Computed values

When Al3GaS4F4 (P3m1, no. 156) is calculated with r2SCAN+D3(BJ), the E_f is -2.10 eV atom⁻¹.
We ran RPA@r2SCAN on Zn2NiO3 (P-3m1) (remark: doubtful: it includes the strain energy of another functional's geometry) and found that its E_f is -1.45 eV atom⁻¹.
When Lu2WMo (P4mm) is calculated with SCAN (remark: doubtful: it includes the strain energy of another functional's geometry), the E_f is 0.14 eV atom⁻¹.
When MnCo2Tl3 intermetallic (P4/mmm, no. 123) is calculated with GGA-PBEsol, the E_f is 0.57 eV atom⁻¹.
We ran SCAN+rVV10 on InGa6Sb7 (indium gallium antimonide) (R3, no. 146) (remark: doubtful: it includes the strain energy of another functional's geometry) and found that its E_f is -0.13 eV atom⁻¹.
When cubic BaMoO3 is calculated with r²SCAN, the E_f is -2.66 eV atom⁻¹. Experiment gives it a formation enthalpy of -1234 kJ/mol.
We ran DFT-LDA on ScGaO3 (scandium gallium oxide) (P6_3/mmc, no. 194) and found that its E_f is -2.78 eV atom⁻¹.
We ran GGA-PBEsol on AgNi2IO6 (R3, no. 146) (remark: not the ground state) and found that its E_f is -0.42 eV atom⁻¹.
When Fe2Mn5 intermetallic (Immm, no. 71) is calculated with MACE-MPA-0 (machine-learned potential), the E_f is 0.01 eV atom⁻¹.
When MoSSe (Pm, no. 6) is calculated with SevenNet-0 (machine-learned potential) (remark: doubtful: it includes the strain energy of another functional's geometry), the E_f is -0.70 eV atom⁻¹.
When Mg2Hg2ZnSe5 (magnesium mercury zinc selenide) (Imm2, no. 44) is calculated with r2SCAN-L, the E_f is -0.77 eV atom⁻¹.
When In2B2P3As (P3m1) is calculated with PET-MAD-S 1.6 (machine-learned potential), the E_f is 0.01 eV atom⁻¹.
When W2Re2S5Te3 (P3m1) is calculated with r2SCAN+rVV10 (remark: doubtful: it includes the strain energy of another functional's geometry), the E_f is -0.42 eV atom⁻¹.
We ran optB88-vdW on Sc2S2Te (Immm, no. 71) (remark: doubtful: it includes the strain energy of another functional's geometry) and found that its E_f is -1.93 eV atom⁻¹.
When LaLuSbBi (R3m, no. 160) is calculated with r²SCAN, the E_f is -1.24 eV atom⁻¹.
When Ba2ScAuSe6 (barium scandium gold selenide) (Fm-3m, no. 225) is calculated with r²SCAN, the E_f is -1.22 eV atom⁻¹.